Relaxed structures from a DFT study of these cases:
- an As vacancy with added 2 H near the interface of Al2O3 on As-terminated GaAs(001)
- an As vacancy near the interface of Al2O3 on As-terminated GaAs(001)

They can include metastable forms and reference structures, such as a clean host or a free molecule. Learned potentials proposed many of the starting structures, and made any amorphous part.

A periodic cell (Al56As55Ga48H6O78, charge -1), relaxed in r2SCAN:
243
Lattice="11.3358 0 0 0 11.3358 0 -0.0883 -0.3394 31.3893" pbc="T T T"
As 9.643 3.471 0.055
As 3.656 3.534 0.267
As 1.144 6.536 0.271
As 7.553 7.3 0.307
As 0.884 0.393 0.384
H 0.077 5.479 0.501
As 10.334 10.012 0.55
As 4.87 10.14 0.743
As 6.579 0.579 0.926
Ga 8.592 5.276 1.406
Ga 11.178 2.513 1.629
Ga 2.72 5.269 1.7
Ga 5.397 2.674 1.756
Ga 0.055 8.062 1.818
Ga 5.918 8.166 1.882
Ga 2.773 11.01 1.89
Ga 8.594 10.929 2.086
As 7.095 3.96 3.008
As 4.26 6.728 3.056
As 9.863 6.668 3.126
As 1.338 3.84 3.161
As 4.146 1.156 3.286
As 9.959 1.15 3.3
As 1.464 9.473 3.254
As 7.167 9.523 3.459
Ga 5.675 5.313 4.505
Ga 8.434 2.56 4.588
Ga 11.294 5.284 4.572
Ga 2.893 8.06 4.627
Ga 0.029 10.96 4.641
Ga 2.738 2.533 4.692
Ga 8.577 8.029 4.728
Ga 5.629 11.026 4.673
As 7.08 1.103 6.036
As 4.26 3.933 6.005
As 9.879 3.911 6.039
As 1.425 6.668 6.009
As 7.062 6.657 6.049
As 4.244 9.543 6.045
As 1.406 1.037 6.084
As 9.972 9.531 6.062
Ga 5.684 8.131 7.448
Ga 8.513 10.972 7.437
Ga 5.654 2.507 7.45
Ga 11.297 2.461 7.452
Ga 2.845 5.302 7.466
Ga 8.479 5.282 7.502
Ga 0.053 8.111 7.459
Ga 2.837 10.957 7.494
As 1.411 3.865 8.85
As 9.914 1.038 8.88
As 4.272 1.062 8.867
As 7.073 3.862 8.914
As 4.271 6.726 8.87
As 9.925 6.727 8.857
As 1.437 9.518 8.899
As 7.105 9.546 8.852
Ga 8.499 2.433 10.328
Ga 2.831 2.46 10.288
Ga -0.009 5.287 10.263
Ga 5.678 5.322 10.314
Ga 2.879 8.127 10.321
Ga 8.519 8.136 10.302
Ga -0.009 10.929 10.298
Ga 5.71 10.984 10.281
As 1.426 1.006 11.676
As 4.246 3.899 11.692
As 9.886 3.917 11.693
As 1.439 6.669 11.666
As 7.122 6.716 11.73
As 9.9 9.545 11.748
As 4.304 9.579 11.697
As 7.144 0.978 11.759
Ga 11.28 2.421 13.011
Ga 5.725 2.491 13.046
Ga 0.005 8.058 13.058
Ga 5.752 8.201 13.122
Ga 2.883 10.975 13.137
Ga 2.806 5.274 13.156
Ga 8.506 5.305 13.233
Ga 8.518 10.896 13.323
As 4.287 6.782 14.445
As 1.415 9.483 14.442
As 4.336 1.127 14.472
As 1.389 3.711 14.459
As 9.984 1.106 14.578
As 7.038 3.839 14.58
As 10.016 6.719 14.591
As 7.142 9.374 14.766
Ga 11.264 5.022 15.904
Ga 5.556 5.308 15.919
Ga 2.867 8.164 15.899
Ga 0.19 11.001 15.903
Ga 5.718 11.042 15.913
Ga 2.9 2.469 15.979
Ga 8.504 2.478 16.069
Ga 8.794 8.029 16.358
H 6.613 6.185 16.689
As 1.979 6.039 16.997
As 9.681 10.166 17.133
As 3.743 10.164 17.182
As 1.939 0.609 17.373
As 3.793 4.339 17.385
As 7.064 1.004 17.525
As 9.809 3.915 17.559
H 5.952 2.068 17.704
Al 8.775 6.11 18.012
H 1.536 6.281 18.431
H 7.124 6.215 18.644
Al 10.049 9.856 19.412
Al 4.221 10.292 19.561
O 9.498 6.217 19.676
O 10.964 8.324 19.971
O 5.287 0.363 20.06
O 8.392 10.135 20.105
Al 7.241 0.161 20.22
O 2.528 10.438 20.172
O 2.669 2.05 20.284
Al 7.064 6.263 20.262
O 2.343 7.545 20.251
O 5.002 8.939 20.28
Al 1.431 0.631 20.386
Al 1.254 9.112 20.397
O 0.031 10.687 20.431
O 8.186 1.707 20.511
O 0.2 2.023 20.542
O 5.406 3.241 20.469
Al 4.379 1.797 20.59
O 0.3 4.745 20.555
O 5.258 6.158 20.579
Al 4.126 7.553 20.703
O 2.796 4.72 20.787
O 7.802 4.703 20.755
Al 9.788 4.845 20.845
Al 1.551 5.996 20.757
Al 7.143 3.115 20.934
Al 1.456 3.344 20.892
Al 9.67 7.51 21
O 7.821 7.667 20.971
Al 9.932 1.718 21.234
Al 4.514 4.661 21.191
Al 7.846 9.269 21.814
O 9.624 3.322 22
O 9.624 9.004 22.145
O 7.198 10.973 22.084
O 9.858 6.106 22.159
O 1.093 9.108 22.167
O 1.68 0.658 22.281
O 4.345 1.628 22.364
Al 10.964 10.222 22.352
O 10.113 0.489 22.477
O 1.344 6.42 22.492
O 3.82 7.637 22.461
O 6.949 2.807 22.679
O 1.42 3.49 22.845
O 4.778 4.457 22.89
Al 3.294 0.361 23.022
Al 2.128 7.959 22.983
O 3.934 10.168 23.111
O 6.683 8.606 23.188
Al 4.931 8.82 23.225
Al 8.545 3.077 23.406
Al 5.386 2.515 23.499
Al 1.303 1.857 23.559
Al 7.507 0.249 23.727
Al 1.299 5.104 23.667
Al 9.552 5.958 23.865
O 11.221 10.411 24.165
O 8.621 1.58 24.258
O 8.493 4.542 24.337
O 5.985 0.884 24.389
O 8.749 7.403 24.427
Al 10.034 0.452 24.534
O 2.691 1.161 24.498
O -0.064 1.869 24.615
Al 4.58 5.032 24.597
O 11.1 5.389 24.639
O 2.743 5.582 24.594
O 8.66 10.449 24.555
O 2.041 8.468 24.669
Al 6.714 7.687 24.803
O 4.929 8.249 24.922
O 4.932 3.294 24.983
O 6.275 5.938 25.002
Al 9.103 8.906 25.303
Al 0.772 9.54 25.354
Al 7.502 4.913 25.817
Al 3.487 8.996 25.765
Al 5.6 0.336 26.029
O 4.223 10.589 26.008
Al 2.833 0.554 26.184
O 7.569 8.526 26.245
O 10.718 8.774 26.253
Al -0.023 2.017 26.392
Al 2.723 6.038 26.367
O 1.866 10.376 26.381
O 10.297 0.552 26.511
O 4.143 5.045 26.494
Al 10.823 5.134 26.454
O 8.998 5.632 26.604
Al 4.727 3.389 26.745
O 1.7 1.893 26.831
O 4.457 1.513 26.856
O 6.984 0.042 26.956
O 10.617 3.494 26.983
O 6.564 3.854 26.956
O 1.125 5.63 26.965
O 3.168 7.689 26.951
Al 7.714 8.422 27.972
Al 11.122 8.71 28.069
Al 10.331 0.339 28.277
O 3.764 3.165 28.432
Al 8.84 5.673 28.384
O 7.427 6.756 28.482
Al 1.716 2.373 28.577
O 9.414 8.621 28.594
Al 6.946 0.148 28.67
O 11.202 1.792 28.748
Al 6.821 3.587 28.728
O 10.547 5.535 28.704
O 1.04 7.644 28.666
Al 2.964 7.724 28.741
O 0.192 10.359 28.66
Al 4.443 1.407 28.755
O 8.488 4.039 28.884
Al 1.043 5.76 28.897
O 5.147 -0.222 29.03
O 6.243 1.947 28.991
O 8.81 0.027 29.126
O 2.657 0.902 29.076
Al 10.545 3.563 29.077
O 2.911 5.916 29.071
O 1.071 3.916 29.151
O 7.118 9.538 29.228
O 4.848 7.801 29.282
O 5.667 4.876 29.387
O 2.947 9.44 29.37
Al 3.908 4.51 29.63
Al 1.75 10.752 29.551
Al 6.115 6.584 29.732
Al 4.759 9.553 29.741
Al 8.815 9.731 29.948
H 6.88 0.401 30.86

A periodic cell (Al56As55Ga48H6O78, charge +1), relaxed in r2SCAN:
243
Lattice="11.3358 0 0 0 11.3358 0 -0.0883 -0.3394 31.3893" pbc="T T T"
As 9.634 3.474 0.053
As 3.644 3.522 0.28
As 1.129 6.532 0.267
As 7.561 7.322 0.301
As 0.882 0.408 0.382
H 0.067 5.479 0.53
As 10.34 10.027 0.56
As 4.872 10.159 0.748
As 6.582 0.594 0.92
Ga 8.6 5.299 1.388
Ga 11.184 2.53 1.615
Ga 5.404 2.687 1.746
Ga 2.724 5.284 1.685
Ga 0.059 8.085 1.802
Ga 5.925 8.192 1.874
Ga 2.776 11.034 1.88
Ga 8.597 10.953 2.077
As 7.097 3.989 2.989
As 4.262 6.753 3.035
As 1.337 3.866 3.146
As 9.866 6.695 3.111
As 1.467 9.497 3.241
As 4.149 1.18 3.276
As 9.962 1.177 3.287
As 7.17 9.552 3.449
Ga 5.677 5.345 4.474
Ga 11.298 5.316 4.542
Ga 8.439 2.596 4.555
Ga 2.901 8.091 4.597
Ga 0.034 10.99 4.612
Ga 5.633 11.058 4.645
Ga 2.741 2.565 4.664
Ga 8.584 8.062 4.7
As 7.081 1.143 6.004
As 9.881 3.949 6.011
As 4.258 3.972 5.978
As 1.427 6.705 5.979
As 7.061 6.699 6.02
As 4.245 9.582 6.018
As 9.972 9.57 6.037
As 1.405 1.075 6.057
Ga 5.655 2.548 7.401
Ga 11.299 2.506 7.408
Ga 2.845 5.344 7.422
Ga 8.482 5.329 7.45
Ga 0.062 8.154 7.411
Ga 5.688 8.18 7.404
Ga 2.84 11.001 7.448
Ga 8.516 11.022 7.39
As 4.269 1.113 8.829
As 9.913 1.091 8.842
As 1.409 3.912 8.817
As 4.267 6.779 8.826
As 9.931 6.773 8.813
As 7.102 9.606 8.815
As 7.072 3.915 8.862
As 1.436 9.57 8.856
Ga 2.829 2.509 10.236
Ga -0.013 5.337 10.209
Ga 5.673 5.37 10.237
Ga 8.534 8.2 10.223
Ga -0.003 10.988 10.234
Ga 5.706 11.044 10.227
Ga 8.5 2.502 10.257
Ga 2.882 8.187 10.256
As 1.421 1.063 11.632
As 4.249 3.965 11.641
As 1.433 6.737 11.61
As 7.124 6.777 11.646
As 4.292 9.643 11.649
As 7.138 1.069 11.701
As 9.88 3.971 11.656
As 9.903 9.607 11.688
Ga 11.277 2.473 12.957
Ga 5.71 2.562 12.995
Ga 0.027 8.149 12.988
Ga 5.766 8.257 13.006
Ga 2.794 5.336 13.07
Ga 8.494 5.394 13.134
Ga 2.873 11.038 13.082
Ga 8.533 11.003 13.201
As 4.323 1.198 14.42
As 1.389 3.782 14.391
As 4.276 6.902 14.386
As 1.413 9.55 14.411
As 9.981 1.154 14.525
As 10.041 6.759 14.512
As 7.083 3.919 14.563
As 7.087 9.529 14.629
Ga 5.223 5.074 15.601
Ga -0.045 5.082 15.85
Ga 2.837 2.481 15.908
Ga 2.862 8.258 15.887
Ga 8.9 8.391 15.932
Ga 0.19 11.068 15.87
Ga 5.699 11.156 15.89
Ga 8.498 2.466 16.041
As 1.965 6.132 16.952
H 8.57 7.164 17.202
As 3.748 10.239 17.161
As 9.675 10.273 17.171
As 1.937 0.657 17.352
As 3.738 4.392 17.36
As 7.042 1.077 17.512
As 9.969 3.802 17.475
H 5.942 2.159 17.655
Al 8.887 5.817 18.149
H 1.554 6.372 18.384
H 7.19 6.022 18.622
Al 10.015 9.826 19.462
Al 4.198 10.271 19.561
O 9.574 6.118 19.731
O 10.924 8.291 19.954
O 5.292 0.325 20.087
O 8.349 10.106 20.109
O 2.493 10.394 20.149
O 4.967 8.871 20.182
Al 7.214 0.121 20.335
O 2.663 1.99 20.312
Al 7.033 6.201 20.282
O 2.303 7.478 20.255
Al 1.225 9.061 20.406
O 0.01 10.648 20.45
Al 1.416 0.582 20.467
O 8.171 1.664 20.546
O 5.401 3.207 20.491
Al 4.376 1.759 20.634
O 0.191 1.977 20.587
O 0.302 4.684 20.618
O 5.243 6.114 20.562
Al 4.097 7.514 20.693
O 2.8 4.663 20.802
O 7.807 4.66 20.769
Al 1.553 5.933 20.829
O 7.83 7.613 20.92
Al 7.134 3.077 20.981
Al 1.46 3.286 20.956
Al 9.813 4.791 20.97
Al 9.675 7.459 21.031
Al 4.512 4.625 21.235
Al 9.924 1.665 21.286
Al 7.828 9.199 21.839
O 9.615 3.272 22.05
O 9.607 8.957 22.14
O 7.194 10.912 22.134
O 9.849 6.08 22.222
O 1.069 9.05 22.173
O 1.683 0.612 22.325
O 4.342 1.607 22.399
O 3.805 7.608 22.448
Al 10.946 10.169 22.399
O 10.097 0.429 22.505
O 1.342 6.371 22.543
O 6.947 2.769 22.718
O 1.428 3.447 22.894
O 4.792 4.457 22.92
Al 2.12 7.921 23.012
O 3.979 10.143 23.033
Al 3.308 0.323 23.066
O 6.671 8.52 23.167
Al 4.923 8.769 23.242
Al 8.538 3.03 23.466
Al 1.307 1.813 23.618
Al 5.394 2.457 23.552
Al 1.3 5.064 23.739
Al 7.509 0.193 23.783
Al 9.549 5.923 23.941
O 11.219 10.362 24.197
O 8.618 1.526 24.297
O 5.981 0.841 24.416
O 8.484 4.503 24.369
O 8.738 7.38 24.448
O 2.698 1.112 24.533
Al 10.033 0.402 24.6
Al 4.586 5.005 24.634
O 2.754 5.56 24.632
O 8.661 10.393 24.585
O 11.265 1.821 24.655
O 11.098 5.358 24.693
O 2.056 8.465 24.682
Al 6.718 7.644 24.823
O 4.929 8.22 24.932
O 4.915 3.258 25.006
O 6.273 5.904 25.026
Al 9.1 8.862 25.357
Al 0.773 9.508 25.4
Al 3.492 8.958 25.8
Al 7.49 4.878 25.853
O 4.218 10.555 26.008
Al 5.594 0.3 26.064
Al 2.83 0.522 26.229
O 7.553 8.494 26.268
O 10.718 8.73 26.286
Al -0.033 1.979 26.444
Al 2.739 6 26.415
O 1.862 10.347 26.426
O 10.29 0.501 26.536
O 4.163 5.014 26.525
Al 10.82 5.117 26.531
O 8.98 5.615 26.613
O 1.7 1.873 26.847
Al 4.724 3.352 26.773
O 4.452 1.477 26.881
O 6.99 0.009 26.971
O 10.593 3.461 27.007
O 6.559 3.809 26.978
O 1.145 5.585 26.992
O 3.173 7.658 26.977
Al 7.694 8.395 27.996
Al 11.112 8.669 28.109
Al 10.321 0.294 28.308
Al 8.826 5.659 28.395
O 3.751 3.136 28.451
O 7.407 6.727 28.492
Al 1.726 2.355 28.595
O 9.396 8.586 28.618
Al 6.943 0.119 28.687
O 11.197 1.756 28.738
O 10.547 5.523 28.653
O 1.042 7.612 28.687
O 0.184 10.32 28.688
Al 4.44 1.378 28.782
Al 6.82 3.558 28.753
Al 2.96 7.698 28.77
O 8.485 4.024 28.896
Al 1.046 5.731 28.92
O 5.142 -0.251 29.029
O 6.237 1.919 29.012
O 2.655 0.875 29.087
Al 10.532 3.526 29.07
O 2.912 5.886 29.085
O 8.799 -0.01 29.152
O 1.052 3.887 29.169
O 7.097 9.511 29.249
O 4.838 7.774 29.307
O 5.667 4.847 29.413
O 2.945 9.415 29.391
Al 3.909 4.484 29.646
Al 1.747 10.725 29.562
Al 6.106 6.559 29.749
Al 4.761 9.529 29.753
Al 8.793 9.69 29.979
H 6.875 0.418 30.854

A periodic cell (Al56As55Ga48H6O78, charge -1), relaxed in r2SCAN:
243
Lattice="11.3358 0 0 0 11.3358 0 -0.0883 -0.3394 31.3893" pbc="T T T"
As 9.647 3.469 0.062
As 3.663 3.532 0.268
As 1.164 6.541 0.276
As 7.56 7.303 0.293
As 0.891 0.391 0.382
H 0.099 5.482 0.513
As 10.342 10.009 0.544
As 4.883 10.139 0.738
As 6.594 0.579 0.917
Ga 8.612 5.285 1.406
Ga 11.198 2.518 1.627
Ga 5.418 2.677 1.748
Ga 2.742 5.274 1.703
Ga 0.075 8.068 1.82
Ga 5.938 8.172 1.881
Ga 2.792 11.014 1.885
Ga 8.615 10.935 2.082
As 7.121 3.96 3.005
As 4.29 6.728 3.059
As 9.887 6.673 3.128
As 1.364 3.842 3.162
As 4.173 1.158 3.282
As 9.987 1.151 3.299
As 1.491 9.477 3.254
As 7.193 9.527 3.455
Ga 5.711 5.314 4.507
Ga 8.47 2.566 4.587
Ga -0.009 5.29 4.572
Ga 2.927 8.068 4.626
Ga 0.064 10.966 4.642
Ga 2.773 2.539 4.691
Ga 8.607 8.037 4.727
Ga 5.662 11.032 4.671
As 7.119 1.105 6.034
As 4.3 3.933 6.006
As 9.92 3.914 6.042
As 1.464 6.672 6.009
As 4.283 9.547 6.046
As 1.447 1.041 6.085
As 7.104 6.659 6.051
As 10.01 9.533 6.061
Ga 5.724 8.131 7.447
Ga 8.558 10.978 7.436
Ga 0.012 2.471 7.455
Ga 5.701 2.51 7.453
Ga 2.893 5.309 7.466
Ga 8.533 5.294 7.506
Ga 0.097 8.118 7.459
Ga 2.885 10.966 7.497
As 7.159 9.538 8.846
As 9.966 1.045 8.877
As 4.326 1.064 8.875
As 1.471 3.869 8.855
As 7.121 3.876 8.909
As 4.314 6.732 8.877
As 9.994 6.725 8.871
As 1.486 9.524 8.898
Ga 2.899 2.476 10.302
Ga 8.56 2.459 10.312
Ga 0.081 5.299 10.286
Ga 5.727 5.326 10.32
Ga 2.919 8.133 10.329
Ga 8.576 8.133 10.299
Ga 0.052 10.943 10.295
Ga 5.768 10.97 10.275
As 1.491 1.018 11.678
As 7.197 0.999 11.719
As 4.309 3.914 11.72
As 9.961 3.926 11.689
As 1.538 6.662 11.722
As 7.181 6.715 11.733
As 9.969 9.542 11.736
As 4.353 9.575 11.7
Ga 0.033 2.452 13.016
Ga 5.8 2.497 13.048
Ga 0.079 8.069 13.063
Ga 5.758 8.151 13.12
Ga 2.943 10.983 13.139
Ga 8.543 5.269 13.225
Ga 8.601 10.964 13.241
Ga 2.961 5.311 13.269
As 4.373 1.159 14.469
As 1.448 3.751 14.492
As 1.511 9.458 14.451
As 10.084 1.098 14.554
As 7.108 3.821 14.582
As 4.536 6.712 14.641
As 10.078 6.692 14.59
As 7.137 9.5 14.637
Ga 2.987 8.139 15.901
Ga 0.299 11.012 15.882
Ga 5.741 11.098 15.925
Ga 2.977 2.522 16.009
Ga 8.582 2.452 16.017
Ga 0.001 5.044 15.988
Ga 8.904 8.353 15.966
Ga 6.05 5.373 16.311
As 2.064 6.041 17.035
As 9.756 10.253 17.136
As 3.791 10.162 17.185
H 8.396 7.383 17.255
As 2.007 0.624 17.37
As 3.873 4.355 17.431
As 7.115 1.024 17.516
As 9.839 3.882 17.564
H 6.02 2.107 17.688
Al 8.415 5.854 17.974
H 1.587 6.31 18.453
H 6.932 6.383 18.722
Al 10.016 9.822 19.415
O 9.315 6.196 19.6
Al 4.197 10.274 19.57
O 5.264 0.351 20.049
O 10.916 8.281 19.956
O 8.357 10.112 20.081
Al 7.211 0.143 20.21
O 2.496 10.421 20.167
O 2.622 2.033 20.287
Al 6.996 6.278 20.319
O 2.3 7.54 20.259
O 4.961 8.927 20.317
Al 1.395 0.614 20.383
Al 1.214 9.095 20.395
O 0 10.656 20.415
O 8.14 1.692 20.503
O 0.154 2.003 20.523
O 5.35 3.219 20.465
O 0.236 4.744 20.515
Al 4.333 1.774 20.581
O 5.193 6.145 20.626
O 7.716 4.682 20.726
Al 1.492 5.989 20.739
Al 4.075 7.542 20.727
O 2.73 4.707 20.784
Al 9.716 4.835 20.777
Al 7.082 3.09 20.927
Al 1.399 3.335 20.867
Al 9.592 7.488 20.955
O 7.757 7.665 21.032
Al 9.887 1.71 21.223
Al 4.449 4.634 21.184
Al 7.811 9.265 21.844
O 9.568 3.32 21.97
O 9.8 6.088 22.103
O 9.592 8.995 22.123
O 7.172 10.966 22.076
O 1.05 9.095 22.164
O 1.632 0.637 22.276
Al 10.926 10.21 22.348
O 4.307 1.601 22.355
O 10.081 0.479 22.462
O 1.289 6.406 22.478
O 3.769 7.625 22.482
O 6.904 2.793 22.673
O 1.364 3.474 22.823
O 4.717 4.418 22.885
Al 3.247 0.348 23.019
Al 2.075 7.94 22.985
O 3.875 10.153 23.133
O 6.637 8.623 23.218
Al 4.881 8.811 23.239
Al 8.503 3.073 23.388
Al 1.258 1.846 23.547
Al 5.337 2.505 23.49
Al 1.259 5.087 23.645
Al 7.469 0.245 23.722
Al 9.514 5.952 23.819
O 8.588 1.576 24.244
O 11.179 10.4 24.161
O 8.456 4.54 24.316
O 5.948 0.872 24.384
O 8.729 7.395 24.409
Al 9.996 0.443 24.531
O 2.651 1.16 24.489
O 8.623 10.441 24.547
O 11.234 1.856 24.612
Al 4.536 5.015 24.589
O 11.056 5.375 24.604
O 2.698 5.564 24.581
O 1.986 8.441 24.671
Al 6.659 7.686 24.816
O 4.877 8.238 24.936
O 4.907 3.283 24.982
O 6.237 5.932 24.991
Al 9.07 8.894 25.291
Al 0.729 9.527 25.349
Al 7.472 4.912 25.804
Al 3.432 8.999 25.769
Al 5.571 0.329 26.027
O 4.193 10.584 26.011
Al 2.805 0.548 26.175
O 7.541 8.511 26.242
O 10.68 8.768 26.254
Al -0.056 2.005 26.389
Al 10.787 5.12 26.414
Al 2.681 6.036 26.353
O 1.844 10.357 26.36
O 10.264 0.54 26.509
O 4.1 5.037 26.481
O 8.973 5.62 26.598
Al 4.699 3.386 26.742
O 1.668 1.877 26.826
O 4.429 1.508 26.851
O 1.077 5.632 26.948
O 3.127 7.682 26.95
O 6.958 0.033 26.951
O 10.592 3.489 26.969
O 6.536 3.857 26.95
Al 7.692 8.41 27.969
Al 11.094 8.701 28.07
Al 10.304 0.328 28.276
O 3.744 3.16 28.426
Al 8.819 5.658 28.38
O 7.406 6.743 28.475
Al 1.685 2.361 28.569
O 9.388 8.613 28.597
Al 6.922 0.139 28.665
Al 4.42 1.4 28.748
O 11.171 1.786 28.74
Al 6.796 3.58 28.72
O 10.517 5.523 28.732
O 1.011 7.634 28.667
Al 2.938 7.712 28.74
O 0.174 10.352 28.653
O 8.466 4.022 28.881
Al 1.012 5.751 28.882
O 5.124 -0.228 29.027
O 6.221 1.939 28.983
O 8.784 0.01 29.126
O 2.634 0.896 29.068
Al 10.52 3.562 29.081
O 1.049 3.907 29.14
O 2.881 5.903 29.055
O 7.087 9.525 29.224
O 4.825 7.786 29.284
O 5.646 4.87 29.384
O 2.93 9.43 29.368
Al 1.733 10.743 29.547
Al 3.885 4.505 29.622
Al 6.099 6.575 29.73
Al 4.747 9.541 29.735
Al 8.785 9.713 29.956
H 6.892 0.397 30.849

A periodic cell (Al56As55Ga48H6O78, net moment 1 μB), relaxed in r2SCAN:
243
Lattice="11.3358 0 0 0 11.3358 0 -0.0883 -0.3394 31.3893" pbc="T T T"
As 9.64 3.463 0.051
As 3.655 3.523 0.269
As 1.139 6.525 0.272
As 7.556 7.297 0.307
As 0.884 0.39 0.387
H 0.073 5.468 0.509
As 10.337 10.009 0.552
As 4.873 10.136 0.747
As 6.582 0.574 0.928
Ga 8.595 5.271 1.399
Ga 11.179 2.506 1.623
Ga 2.72 5.261 1.698
Ga 5.4 2.667 1.754
Ga 0.056 8.058 1.814
Ga 5.921 8.162 1.882
Ga 2.777 11.005 1.888
Ga 8.597 10.923 2.087
As 7.099 3.954 3.004
As 4.263 6.72 3.052
As 9.865 6.661 3.122
As 1.339 3.832 3.158
As 9.963 1.144 3.299
As 4.15 1.15 3.285
As 1.467 9.467 3.25
As 7.17 9.516 3.459
Ga 5.678 5.305 4.497
Ga 8.438 2.554 4.579
Ga 11.296 5.277 4.563
Ga 2.896 8.053 4.618
Ga 0.034 10.951 4.633
Ga 2.741 2.526 4.685
Ga 8.581 8.019 4.721
Ga 5.632 11.02 4.665
As 7.085 1.095 6.029
As 4.264 3.924 6
As 9.883 3.904 6.033
As 7.065 6.648 6.044
As 1.429 6.66 6.003
As 4.247 9.536 6.039
As 1.411 1.029 6.079
As 9.98 9.518 6.056
Ga 5.659 2.498 7.439
Ga 11.302 2.455 7.437
Ga 5.686 8.123 7.433
Ga 8.52 10.961 7.417
Ga 2.85 5.294 7.452
Ga 8.483 5.274 7.49
Ga 0.061 8.099 7.451
Ga 2.842 10.949 7.482
As 1.416 3.856 8.84
As 7.112 9.537 8.837
As 9.921 1.027 8.864
As 4.277 1.053 8.862
As 7.078 3.853 8.907
As 4.274 6.719 8.86
As 9.932 6.711 8.855
As 1.445 9.51 8.894
Ga 8.507 2.417 10.303
Ga 2.836 2.455 10.272
Ga -0.002 5.27 10.256
Ga 5.68 5.314 10.294
Ga 2.887 8.118 10.31
Ga 8.522 8.126 10.278
Ga -0.002 10.925 10.276
Ga 5.722 10.972 10.259
As 1.436 0.994 11.665
As 7.149 0.971 11.745
As 4.25 3.895 11.68
As 9.897 3.879 11.688
As 1.44 6.664 11.659
As 7.133 6.701 11.714
As 9.903 9.538 11.727
As 4.329 9.566 11.688
Ga -0.032 2.401 13.015
Ga 5.731 2.487 13.022
Ga -0.002 8.056 13.036
Ga 2.811 5.272 13.137
Ga 5.76 8.17 13.109
Ga 2.911 10.974 13.104
Ga 8.509 5.273 13.193
Ga 8.525 10.883 13.285
As 4.289 6.778 14.439
As 1.439 9.48 14.402
As 4.338 1.135 14.454
As 1.393 3.717 14.452
As 9.954 1.094 14.587
As 7.033 3.839 14.562
As 10.009 6.69 14.55
As 7.132 9.401 14.757
Ga 0.286 11.085 15.82
Ga 11.265 5.027 15.893
Ga 5.558 5.308 15.911
Ga 2.875 8.172 15.887
Ga 5.698 11.063 15.912
Ga 2.918 2.495 15.959
Ga 8.496 2.507 16.055
Ga 8.652 7.915 16.255
H 6.634 6.182 16.67
As 1.978 6.053 16.985
As 10.043 9.798 17.083
As 3.74 10.175 17.182
As 1.963 0.642 17.363
As 3.792 4.359 17.383
As 7.099 0.987 17.501
As 9.813 3.92 17.549
H 6.051 2.073 17.743
Al 8.76 6.093 18.028
H 1.539 6.304 18.417
H 7.116 6.216 18.649
Al 10.038 9.882 19.464
Al 4.215 10.307 19.567
O 9.5 6.225 19.675
O 10.949 8.346 19.965
O 5.293 0.379 20.059
O 8.385 10.171 20.06
O 2.517 10.454 20.168
Al 7.23 0.174 20.258
O 2.663 2.054 20.293
Al 7.043 6.275 20.272
O 2.325 7.551 20.252
O 4.99 8.941 20.259
Al 1.426 0.646 20.427
Al 1.249 9.121 20.403
O 0.026 10.708 20.427
O 8.171 1.721 20.513
O 5.4 3.254 20.474
Al 4.375 1.809 20.605
O 0.194 2.035 20.553
O 0.291 4.755 20.567
O 5.244 6.169 20.584
Al 4.111 7.565 20.707
O 2.788 4.727 20.796
O 7.794 4.721 20.758
Al 1.544 6.002 20.78
Al 1.449 3.354 20.912
Al 9.782 4.86 20.866
Al 7.135 3.133 20.95
Al 9.661 7.519 21
O 7.812 7.686 20.956
Al 9.925 1.733 21.25
Al 4.506 4.671 21.207
Al 7.827 9.26 21.845
O 9.61 3.336 22.008
O 9.613 9.025 22.123
O 7.204 10.969 22.088
O 9.845 6.126 22.168
O 1.078 9.117 22.169
O 1.674 0.667 22.3
O 4.342 1.641 22.373
Al 10.955 10.235 22.377
O 10.105 0.496 22.478
O 1.333 6.429 22.508
O 3.805 7.65 22.462
O 6.946 2.814 22.69
O 1.413 3.498 22.859
O 4.777 4.469 22.901
Al 3.294 0.373 23.039
Al 2.115 7.969 22.996
O 3.943 10.183 23.077
O 6.669 8.603 23.192
Al 4.916 8.823 23.24
Al 8.54 3.087 23.424
Al 5.385 2.52 23.515
Al 1.299 1.868 23.585
Al 7.507 0.253 23.74
Al 1.292 5.115 23.69
Al 9.545 5.97 23.882
O 11.214 10.419 24.179
O 8.618 1.584 24.267
O 8.484 4.554 24.345
O 5.982 0.887 24.392
O 8.744 7.421 24.428
O 2.691 1.169 24.51
Al 10.028 0.458 24.57
O -0.07 1.873 24.636
Al 4.575 5.039 24.613
O 2.741 5.595 24.605
O 8.655 10.449 24.56
O 11.091 5.401 24.652
O 2.035 8.488 24.675
Al 6.702 7.693 24.82
O 4.917 8.258 24.932
O 4.925 3.299 24.992
O 6.268 5.946 25.012
Al 9.095 8.911 25.326
Al 0.764 9.551 25.375
Al 7.494 4.921 25.832
Al 3.475 9.006 25.787
Al 5.598 0.342 26.038
O 4.22 10.598 26.001
Al 2.833 0.564 26.2
O 7.558 8.531 26.256
O 10.711 8.78 26.266
Al -0.028 2.02 26.421
Al 2.721 6.041 26.384
O 1.868 10.381 26.395
O 10.29 0.547 26.517
O 4.142 5.049 26.503
Al 10.815 5.146 26.477
O 8.987 5.646 26.608
O 1.701 1.904 26.835
Al 4.723 3.392 26.757
O 4.456 1.517 26.865
O 6.985 0.046 26.96
O 10.601 3.501 26.989
O 6.559 3.856 26.964
O 1.125 5.631 26.973
O 3.161 7.694 26.962
Al 7.702 8.422 27.984
Al 11.114 8.705 28.087
Al 10.325 0.333 28.286
O 3.752 3.166 28.438
Al 8.832 5.68 28.391
O 7.414 6.755 28.484
Al 1.726 2.382 28.581
O 9.403 8.618 28.603
Al 6.943 0.15 28.675
O 11.199 1.792 28.729
Al 6.819 3.589 28.737
O 10.543 5.543 28.691
O 1.036 7.644 28.678
O 0.187 10.357 28.667
Al 4.441 1.408 28.767
Al 2.96 7.725 28.754
O 8.485 4.045 28.889
Al 1.04 5.761 28.908
O 5.143 -0.222 29.03
O 6.239 1.949 28.998
O 8.804 0.023 29.133
O 2.654 0.902 29.076
Al 10.537 3.563 29.072
O 2.908 5.915 29.076
O 1.061 3.917 29.156
O 7.108 9.539 29.238
O 4.843 7.8 29.29
O 5.661 4.874 29.395
O 2.946 9.442 29.376
Al 3.904 4.51 29.639
Al 1.748 10.753 29.554
Al 6.108 6.582 29.739
Al 4.761 9.553 29.745
Al 8.805 9.728 29.96
H 6.882 0.396 30.863
